Simulation summary

Compound & Symmetry & Method & Remark & Result & observed \\
\hline
ZnIn2Te4 & I-4 & r2SCAN shifted to the HSE06 gap+SOC & - & refractive index at 589 nm (across c) 3.53; refractive index at 589 nm (along c) 3.44 & - \\
monoclinic O$_3$W & Pm, No. 6 & r2SCAN & - & energy above hull 59 meV/atom; cohesive energy 6.38 eV/atom; density 6.09 g/cm³; formation energy with spin-orbit coupling -2.240 eV/atom & O3W (P21/c): cohesive energy 2439.8 kJ/mol (enthalpy of atomisation at 298.15 K), density 7.27 g/cm³, formation enthalpy -200.84 kcal/mol (298 K) \\
tetragonal AlIrMnTi & I$\bar{4}$m2, No. 119 & r2SCAN & - & energy above hull 0.0 meV/atom; cohesive energy 5.40 eV/atom; density 9.28 g/cm³; formation energy with spin-orbit coupling -0.741 eV/atom & - \\
monoclinic Au$_2$HfPd$_6$ & C2/m, No. 12 & r2SCAN & - & formation energy -0.44 eV per atom & - \\
triclinic CaMoO$_6$Y$_2$ & P1, No. 1 & r2SCAN+U & - & field gradient Vzz (Ca) 2.05 ×10²¹ V/m²; field gradient's asymmetry (Ca) 0.45; quadrupole coupling size (Ca) 2.02 MHz; highest NQR line (Ca) 0.424 MHz; field gradient Vzz (Mo) -10.9 ×10²¹ V/m²; field gradient's asymmetry (Mo) 0.26 & - \\
Zr2AuB2 & Cmmm & r2SCAN & - & mean interband ε2 from 800 to 2500 nm 21 & - \\
hexagonal Ga$_3$Pd$_2$PtSc$_3$ & P$\bar{6}$2m, No. 189 & r2SCAN & - & calculated band gap with spin-orbit coupling 0.00 eV & - \\
tetragonal RuSc$_3$Zn$_2$ & P4/mmm, No. 123 & r2SCAN & - & quadrupole coupling size (Zn) 1.46 MHz; highest NQR line (Zn) 0.439 MHz & - \\
rhombohedral As$_2$Sb$_3$ & R$\bar{3}$m, No. 166 & r2SCAN+rVV10 & - & elastic constant (C11) 116 GPa; elastic constant (C12) 42.5 GPa; elastic constant (C13) 60.3 GPa; elastic constant (C33) 99.6 GPa; elastic constant (C44) 53.0 GPa; elastic constant (C14) -22.5 GPa & - \\
cubic CuNi$_2$O$_4$ & Fd$\bar{3}$m, No. 227 & r2SCAN & - & mean spins with what they induce (Cu) 0.62 μB; mean spins with what they induce (Ni) 0.81 μB & - \\
ZrNiCuGa & F-43m & r2SCAN & - & absorption of a small sphere in water (400 to 700 nm) 12 μm²/μm³; absorption of a small sphere in water (700 to 1350 nm) 5.4 μm²/μm³ & - \\
ScSe2 & C2/m & r2SCAN+SOC & - & r2SCAN gap with the coupling 1.35 eV & - \\
orthorhombic BiIn$_4$ & Cmce, No. 64 & r2SCAN+rVV10 & - & mean Bader basin volume (In) 27.3 Å³; mean Bader basin volume (Bi) 34.9 Å³ & - \\
Zr6Ti12O & R-3m & r2SCAN & - & width of hyperbolic range 0.00 eV; mean interband ε2 from 800 to 2500 nm 47 & - \\
β-O$_4$SiSr$_2$ & P2$_1$/c, No. 14 & r2SCAN & - & electron mass (at 29° from the normal to the bc plane) 0.42 m_e; electron mass (at 29° from c) 0.45 m_e; electron mass (along b) 0.50 m_e & - \\
La2MgPd3Ge4 & P-4m2 & r2SCAN & metallic, and in good metals electrons carry most of the heat & bulk over shear modulus 2.40; longitudinal sound speed 4.57 km/s; transverse sound speed 2.37 km/s; mean sound speed 2.65 km/s; Debye temperature 290 K; minimum lattice thermal conductivity 0.70 W/(m K) & - \\